With LAK on r²SCAN geometries, we obtain for a Zn atom (bonded to 4 O; 3.75 Å from the defect) at an O vacancy holding two H (charge +2; as one H on metal and a hydroxyl; the missing O was bonded to 2 In and 1 Ga; nearest metals Ga at 1.8 Å, In at 2.4 Å, Zn at 2.9 Å, In at 3.0 Å and In at 3.7 Å) in amorphous InGaZnO4 (cooled at 270 K/ps) (remark: such values missed their lab check; a learned potential made the glass) a ⁶⁷Zn quadrupolar coupling constant C_Q of -12.8 MHz.
Calculations on a free-standing (111) film of 5 cation layers cut from monoclinic (P21/c) ZrO2 (at +3% biaxial strain, bare) with one-shot HSE06 on r²SCAN+rVV10 orbitals and geometries (remark: not checked against measurements; the k-mesh can miss a band edge) yield an ionisation energy I (mean of top and bottom faces) of 7.77 eV, a χ (mean of both faces) of 2.36 eV and a calculated E$_{g}$ (counting any surface states) of 5.4 eV.
With r2SCAN, we obtain for Al at the Σ3 symmetric tilt boundary with (112) boundary plane and [1$\bar{1}$0] tilt axis in fcc Ir (substituting for Ir 3.7 Å from the boundary plane, one solute atom per 0.72 nm²) (remark: this method missed its lab check) a segregation energy relative to a substitutional site in bulk Ir (negative = favorable segregation) of -0.06 eV.
Calculations on an In atom (with a share of the trapped electrons; neighbours O at 2.17, 2.17, 2.18 and 2.40 Å; nearest metal Zn at 2.75 Å; 1.66 Å from the defect) at an O vacancy (charge 0; the missing O was bonded to 2 In and 2 Zn; nearest metals In at 1.7 Å, Zn at 2.1 Å, In at 2.2 Å, Zn at 2.6 Å and Ga at 3.2 Å) in amorphous In-Ga-Zn oxide (In:Ga:Zn = 3:1:1) with HSE06 on r²SCAN geometries (remark: such values missed their lab check, which had only other elements; a learned potential made the glass) yield an indium-115 quadrupolar coupling C_Q of 213 MHz and an electric field gradient asymmetry parameter of 0.43.
Calculations on the gas-phase dissociative electron attachment e⁻ + SiMe2Cl → SiMe2⁻ + Cl with B2GP-PLYP-D3(BJ)//ωB97X-D3(BJ) (remark: not checked against measurements) yield a reaction threshold energy from thermochemistry at 0 K of 3.40 eV.
With PBEsol on r²SCAN geometries, we obtain for the model's 3 O atoms bonded to two Si and one Ru in the amorphous SiO2 in a stack of amorphous SiO$_{2}$ sandwiched between Ru(0001) electrodes with 1.1 additional O atoms/nm² (remark: atoms' shifts narrowly missed their lab check; one small model of the interface; the shift's zero is unsure by a few tenths of an eV) a site-averaged initial-state O 1s XPS shift relative to the mean line 3 to 5.5 Å away from the metal in amorphous SiO$_{2}$ of 0.78 eV, a minimum O 1s initial-state CLS with respect to the average line position 3–5.5 Å from the metal in a-SiO$_{2}$ of 0.68 eV and a maximum initial-state O 1s binding energy minus the mean value in the amorphous SiO$_{2}$ layer 3–5.5 Å from the metal of 0.88 eV.
Calculations on the surface step RhCl(PF3)2* + Al* → Rh(PF3)2* + AlCl* on the (111) face of rhodium with harmonic transition-state theory on RPBE//rev-vdW-DF2 yield a log10 of the forward rate coefficient in s⁻¹ per surface site at 200 °C, for unit coverages of the reactants of 13.0, a log10 of the forward rate coefficient in s⁻¹ per surface site at 300 °C, for unit coverages of the reactants of 13.1 and a log10 of the forward rate coefficient in s⁻¹ per surface site at 400 °C, for unit coverages of the reactants of 13.1.
With r²SCAN+rVV10//rev-vdW-DF2, we obtain for the reaction Ni(CH2CHCH2)2* → Ni(CH2CHCH2)(CH2CHCH)* + H* on Ni/Si-terminated NiSi(111) (remark: the same calculation in rev-vdW-DF2 missed its lab check) a transition-state energy relative to the adsorbed reactant of 1.24 eV and a saddle-point energy with respect to the gaseous reactant of -2.32 eV.
Calculations on the reaction GaMe3 → GaMe2* + Me* (GaMe3 = trimethylgallium) on a-HfO$_{2}$ with an OH site density of 6.7 sites/nm² (1.19 nm² cell) with optB88-vdW//r²SCAN+rVV10 (remark: not checked against measurements; one patch of a glass that a learned potential made) yield a reaction energy from the separated reactants to the adsorbed products of -0.73 eV.
With PBEsol, we obtain for the $\mathrm{H_{i}}$ defect in cobalt silicide CoSi [P2$_{1}$3] (remark: not checked against measurements) a relative formation energy of H (most stable site = 0) under extreme Co-rich conditions, at which a native defect forms at no energy cost of 0.25 eV, a relative formation energy of H (most stable site = 0) under extreme Si-rich conditions, at which a native defect forms at no energy cost of 0.29 eV and a formation energy above that of the most favorable H site, for chemical potentials at the middle of their allowed range of 0.00 eV.
With r²SCAN+rVV10, we obtain for pseudomorphic Al on Zn(0001) (3 monolayers) an E$_{vac}$ − E$_{F}$ of 3.99 eV, a d$_{min}$(first layer–Zn_sub) of 2.86 Å and a magnitude of the Hirshfeld spin moment per top-layer atom of 0.00 μ_B.
Calculations on erbium-doped wurtzite AlN (33.3% of cation sites) (stress-free, one quasi-random Al32Er16N48 cell, uniform polarization reversal through the layered hexagonal structure) with r2SCAN (remark: the same calculation in r2SCAN+rVV10 missed its lab check; real films switch at far lower fields) yield an ideal coercive field from the steepest point of the switching energy profile, forward of 23.9 MV/cm and an intrinsic coercive field for backward switching, from the steepest slope of the energy path of 24.9 MV/cm.
Calculations on a Zn atom (neighbours O at 1.90, 1.97, 2.01 and 2.07 Å; nearest metal Ga at 2.74 Å; 2.32 Å from the defect) at interstitial H (charge 0; as H on metal; nearest metals Zn at 1.8 Å, Zn at 2.3 Å, Zn at 2.4 Å, Ga at 2.7 Å and Ga at 2.8 Å) in a-Ga-Zn-O (cation ratio Ga:Zn = 1:2) with LAK on r²SCAN geometries (remark: a learned potential made the glass; the structure isn't a minimum in HSE06; this form is never the stable one in HSE06) yield a s contribution to the local spin moment in the PAW sphere of -0.003 electrons, an α minus β p-electron population in the atom's PAW sphere of -0.002 electrons and an on-site d spin population (PAW sphere) of 0.007 electrons.
Calculations on gaseous AlH2(SH) (name: dihydrido(sulfanyl)aluminium) with PBE0-D3(BJ)//ωB97X-D3(BJ) (remark: not checked against measurements) yield a vertical IE of 10.22 eV, an adiabatic ionization energy of 9.63 eV, an electron affinity (adiabatic) of 0.55 eV and a vertical electron detachment energy of the anion of 1.34 eV.
Calculations on the Lu-Ag compound LuAg$_{4}$ [I4/m] (r2SCAN structure) with HSE06 + Boltzmann transport with a constant relaxation time (remark: the same calculation in r2SCAN missed its lab check on Hall coefficients for a constant mean free path; a component's sign depends on the scattering that is assumed) yield a low-field Hall coefficient R$_{0}$ for H ∥ a at T = 295 K of 1.13 ×10⁻¹⁰ m³/C, a low-field ordinary R$_{H}$ (295 K, H ∥ c) of -1.19 ×10⁻¹⁰ m³/C and a direction-averaged initial slope dρ_H/dB of the ordinary Hall resistivity at 295 K (negative if electron-like) of 0.358 ×10⁻¹⁰ m³/C.
With HSE06, we obtain for Co on In's site in bixbyite In2O3 [Ia-3] (charge 0, spin 2, on the In site with 6 O at a mean 2.18 Å, about S6 symmetry, nucleus: O with 4 In at 2.14 to 2.21 Å, 4.52 Å from the atom with the most spin, mean of 6 alike) a smallest-magnitude principal value of the ¹⁷O hyperfine tensor of -0.02 MHz, a ¹⁷O A-tensor eigenvalue of intermediate magnitude of -0.12 MHz, a largest-magnitude principal value of the ¹⁷O hyperfine tensor of -0.91 MHz and a core correction A$_{1c}$ to the ¹⁷O Fermi-contact hyperfine coupling of 0.17 MHz.
Calculations on an isolated pair of neutral Mo and La atoms (lowest electronic state found, head-on collision, by centre-of-mass energy) with scalar-relativistic LDA (remark: not checked against measurements) yield a distance of closest approach at 1 eV of 1.746 Å, a distance of closest approach at 3 eV of 1.700 Å, a distance of closest approach at 10 eV of 1.594 Å, a distance of closest approach at 30 eV of 1.431 Å, a distance of closest approach at 100 eV of 1.197 Å and a distance of closest approach at 300 eV of 0.961 Å.
With rev-vdW-DF2, we obtain for the decomposition of surface-bound SiH$_{2}$Cl to surface-bound SiH$_{2}$ and chlorine adatom on W(110) a length of the breaking Si-Cl bond in the transition state of 2.52 Å, a magnitude of the TS imaginary frequency with the slab atoms held fixed of 113 1/cm, a Bader charge on the adsorbate in the transition state (net) of -0.67 e and a ZPE(TS) − ZPE(reactant state) of -0.01 eV.
Calculations on the reaction O-[C4H12NSi]* + Hf(MeCp)2Me2 → O-Hf(MeCp)2Me* + [C4H12NSi]Me (Hf(MeCp)2Me2 = dimethylbis(methylcyclopentadienyl)hafnium) at a full inhibitor layer of bis(dimethylamino)dimethylsilane (bound by SiMe2(NMe2)2 + H* → SiC4H12N* + C2H7N; 2.1 per nm²), less one molecule per cell, on amorphous SiO2 with 4.1 OH per nm² (1.45 nm² cell) with ωB97M-V//r²SCAN+rVV10 (remark: not checked against measurements; a higher saddle may lie on the way; from a constrained structure, not a true saddle; one patch of a glass that a learned potential made; the reference layer relaxed to a lower form; the slab has a lower form; the true top may be higher) yield a transition-state energy relative to the separated reactants of 1.83 eV and a reaction barrier from the adsorbed state of 2.88 eV.
With transition-state theory on rev-vdW-DF2//r²SCAN+rVV10, we obtain for H2 adsorbed on a full inhibitor layer of bis(dimethylamino)dimethylsilane (bound by SiMe2(NMe2)2 + H* → SiC4H12N* + C2H7N; 2.0 per nm²) on β-Si$_{3}$N$_{4}$(0001) with 6.0 × 10¹⁴ cm⁻² OH and 6.0 × 10¹⁴ cm⁻² NH (1.50 nm² cell, gas at 10 Pa) (remark: r2SCAN+rVV10 missed its lab check on layers' densities and losses; the slab has a lower form) a log10 of the equilibrium site occupancy (fraction of sites) by the intact molecule at 250 °C, neglecting reactions of -6.1.
Calculations on Al dissolved interstitially in a-SiCN:H with 39% H (Fermi level at mid-gap) with r²SCAN+rVV10 on r²SCAN geometries (remark: not checked against measurements; the glass is a bond-switching model) yield an energetically favoured charge state of 1 e.
With ωB97M-V//ωB97X-D3(BJ), we obtain for the gas-phase dissociation MoO2Cl(NEt2)⁻ → MoO2(NEt2)⁻ + Cl (remark: not checked against measurements; far from the other functionals) an energy of dissociation at 0 K of 4.43 eV.
With ωB97X-D3(BJ), we obtain for the gas-phase protolysis WH2Cp2 + CH3OH → WH2(CH3O)Cp + CpH an entropy change of the reaction at 298 K and 1 bar of 39.6 J/(mol K) and a vibrational zero-point term in Δ$_{r}$H of -7.1 kJ/mol.
Calculations on WF6 adsorbed on bare Mo(110) (1.12 nm² cell) with transition-state theory on optB88-vdW//r²SCAN+rVV10 (remark: not checked against measurements; the adsorbed molecule has a nearly broken bond) yield an Arrhenius activation energy E$_{a}$,des for desorption of the intact molecule, T = 250 °C of 2.26 eV, a log10(k$_{des}$/s⁻¹) for molecular desorption at 150 °C of -10.4, a log10(k$_{des}$/s⁻¹) for molecular desorption at 250 °C of -5.2, a log10(k$_{des}$/s⁻¹) for molecular desorption at 350 °C of -1.7 and a log10(k$_{des}$/s⁻¹) for molecular desorption at 450 °C of 0.8.
With r²SCAN+rVV10, we obtain for pseudomorphic rhodium on iridium (110) (1 monolayer) an E$_{vac}$ − E$_{F}$ of 4.57 eV, a d$_{min}$(first layer–Ir_sub) of 2.58 Å, a net Bader charge per atom of the first layer of 0.04 e, a magnitude of the Hirshfeld spin moment per top-layer atom of 0.15 μ_B and a d-band center of the top layer relative to the Fermi level of -1.89 eV.
Calculations on the gas-phase reaction CH3CHCHN(CH3)CH3 → CH3CHCHNCH3 + CH3 with rev-vdW-DF2//PBE0-D3(BJ) yield an enthalpy of reaction at 298 K of 268.2 kJ/mol.
Calculations on an isolated pair of neutral As and La atoms (lowest electronic state found, head-on collision, by centre-of-mass energy) with scalar-relativistic CCSD(T) (remark: not checked against measurements) yield a distance of closest approach at 1 eV of 1.975 Å, a distance of closest approach at 3 eV of 1.896 Å, a distance of closest approach at 10 eV of 1.725 Å, a distance of closest approach at 30 eV of 1.498 Å, a distance of closest approach at 100 eV of 1.199 Å and a distance of closest approach at 300 eV of 0.924 Å.
With CCSD(T)//PBE0-D3(BJ), we obtain for the gas-phase reaction TiCl4 + H2 → TiHCl3 + HCl (remark: not checked against measurements) a one-step enthalpic barrier at 298 K, measured from the isolated reactants of 173.2 kJ/mol.
With PBE0-D3(BJ), we obtain for the gas-phase reaction MoF4 + NH3 → MoF3(NH2) + HF (remark: not checked against measurements; the saddle lies below the separated products; the barrier from the reactants' complex may be much higher) a one-step enthalpic barrier at 298 K, measured from the isolated reactants of 13.3 kJ/mol and a ΔS‡ (298 K, 1 bar), one step, relative to separated reactants of -133 J/(mol K).
With RPBE, we obtain for a 5-atom Mo cluster on bare β-Mo2N(001) (lowest form found, unreacted with the surface) (remark: the same calculation in r2SCAN+rVV10 missed its lab check; rests on an intact structure that is metastable against reacting with the surface) a binding energy relative to separate adsorbed clusters of 3 and 2 atoms (positive if bound) of 1.92 eV.
With LAK on r²SCAN geometries, we obtain for β-Ga2O3 (C2/m) with Ti on 2.5% of the Ga sites (9.5×10²⁰ cm⁻³) (periodic array of neutral dopants, site beside 6 O, at the undoped r2SCAN lattice, no spin-orbit coupling) (remark: the same calculation in HSE06 missed its lab check; dopant states pin the Fermi level, so the carrier count is an estimate) a Fermi level position with respect to the valence band edge (E$_{F}$ − E$_{v}$) of 3.448 eV and an optical band gap widening of 0.204 eV.
With ωB97X-D3(BJ), we obtain for an intermediate in the gas-phase ligand-exchange reaction MoI$_{4}$ + Al(CH$_{3}$)$_{2}$Cl → MoClI$_{3}$ + Al(CH$_{3}$)$_{2}$I (triplet, with both the old and the new bonds) an entropy with respect to the infinitely separated reactants (298 K, 1 bar) of -170.6 J/(mol K), a Hirshfeld charge of the first reactant fragment of 0.09 e and a N$_{α}$ − N$_{β}$ on the first reactant fragment of 1.94.